Calculations on the reaction Si2H6(g) → Si2H5* + H* (dissociative adsorption; Si2H5 goes to the Ge atom and H to the Si atom) at two bonded surface atoms (bare Si and bare Ge) on Si(110) surface with all other surface sites capped by H (cell cross-section 1.25 nm² parallel to the surface) with transition-state theory on HSE06-D3(BJ)//r2SCAN+rVV10 (remark: r2SCAN+rVV10 missed its lab check on barriers) yield a log10(rate/s⁻¹) per free site from the gas at 1 Torr, 400 °C of 2.8, a log10(rate/s⁻¹) per free site from the gas at 1 Torr, 600 °C of 2.5, a log10(rate/s⁻¹) per free site from the gas at 1 Torr, 800 °C of 2.4, a log10(rate/s⁻¹) per free site from the gas at 1 Torr, 1000 °C of 2.4, a common logarithm of the rate constant in s⁻¹ for the adsorbed reactant to cross the barrier at 400 °C of 9.4 and a common logarithm of the rate constant in s⁻¹ for the adsorbed reactant to cross the barrier at 600 °C of 10.0.

With optB88-vdW//rev-vdW-DF2, we obtain for the dissociation of adsorbed CHNH2 into adsorbed NH2 and CH on the Si-terminated TaSi2(10-12) surface (remark: the same calculation in rev-vdW-DF2 missed its lab check; the surface itself rearranges) a forward barrier Ea,fwd, referenced to the adsorbed reactant of 0.95 eV.

Calculations on the gas-phase protolysis Ir(acac)(CO)2 + HCOOH → Ir(HCOO)(CO)2 + Hacac (Hacac: acetylacetone (enol), acac: acetylacetonate) with transition-state theory with Eckart tunneling on r2SCAN-D4//ωB97X-D3(BJ) (remark: the same calculation in ωB97M-V missed its lab check on rates; a lower saddle may exist) yield a log10(k∞/cm³ molecule⁻¹ s⁻¹) at 100 °C of -17.7, a log10(k∞/cm³ molecule⁻¹ s⁻¹) at 200 °C of -17.0, a log10(k∞/cm³ molecule⁻¹ s⁻¹) at 300 °C of -16.5 and a log10(k∞/cm³ molecule⁻¹ s⁻¹) at 400 °C of -16.2.

With RPBE, we obtain for Si occupying a Ni site at the coincidence-site-lattice Σ7 (321)[-111] symmetric tilt boundary in CsCl-type NiAl (one impurity atom per 0.92 nm²) (remark: not checked against measurements) a solute-induced change in the work of separation per solute atom in the Rice-Wang model, lowest-energy site on either fracture surface (negative = embrittling) of -0.41 eV.

Calculations on the fragmentation pathway [BBrI]⁺ → BI + [Br]⁺ (gas phase) with ωB97M-V//ωB97X-D3(BJ) (remark: not checked against measurements) yield a 0 K dissociation energy of 7.66 eV.

Calculations on a substrate-free GeO2 film (tetragonal rutile, P42/mnm) with (001) orientation and 6 layers of cations (clean surface) with r2SCAN+rVV10 (remark: not checked against measurements) yield a mean bond length in cation plane 1 from each surface, averaged over both sides of 1.789 Å, a mean bond length in cation plane 2 from each surface, averaged over both sides of 1.931 Å and a mean bond length in cation plane 3 from each surface, averaged over both sides of 1.892 Å.

Calculations on the etch step (*O)3Hf(OH) + HF(g) → (*O)3HfF + H2O(g) (HF replacing OH; Hf in place of the reacting Si atom) on single-silanol-terminated (101) surface of α-cristobalite SiO2 with a hydroxyl density of 4.9 nm⁻² (computational cell spanning 1.63 nm² in the surface plane) with r2SCAN+rVV10 yield a shift in the out-of-plane dipole per cell relative to the pre-step surface (positive toward vacuum, after reaction and loss of any volatile product) of -0.03 e Å.

With PBE0-D3(BJ)//ωB97X-D3(BJ), we obtain for gaseous Ni(NH2)2 (name: diamidonickel) (remark: not checked against measurements; a structure keeps a stray imaginary mode) an adiabatic electron affinity (EA_a) of 1.10 eV and a negative-ion vertical detachment energy of 1.09 eV.